Q: What does HSE06 give for monoclinic Pt₅Li (C2/m)?
A: The calculated E_g is 0.00 eV.